Formula & Space group & Method & Average Drude plasma frequency [eV] \\
\hline
ThPtGe & P6_3mc & r2SCAN, from the Fermi surface & 1.77 \\
NbSiSe & P4/nmm & r2SCAN+rVV10, from the Fermi surface & 3.81 \\
La4Cu2S3 & P-3m1 & r2SCAN, from the Fermi surface & 3.35 \\
Na3Zn2Bi3 & Cmcm & r2SCAN+rVV10, from the Fermi surface & 1.08 \\
Hf9Os7Hg2Bi2 & P4mm & r2SCAN+rVV10, from the Fermi surface & 3.21 \\
Y2ScGe2 & P4/mbm & r2SCAN, from the Fermi surface & 2.50 \\
LaNi2Ga2 & I4/mmm & r2SCAN, from the Fermi surface & 4.86 \\
LaRuSi & P4/nmm & r2SCAN+rVV10, from the Fermi surface & 3.58 \\
La2RhI2 & R-3m & PBE, from the Fermi surface & 2.03 \\
CoNi & R-3m & r2SCAN, from the Fermi surface & 7.53 \\
LaIrSi & P2_13 & r2SCAN, from the Fermi surface & 2.52 \\
PrMg5Pt3 & Amm2 & r2SCAN, from the Fermi surface & 4.24 \\
Co2FeO4 & R-3m & r2SCAN, from the Fermi surface & 0.84 \\
IrZnGa & Fdd2 & r2SCAN, from the Fermi surface & 1.74 \\
Th6Bi2Sb & I4/mmm & r2SCAN+rVV10, from the Fermi surface & 3.94 \\
NpRh2Si2 & I4/mmm & r2SCAN, from the Fermi surface & 3.27 \\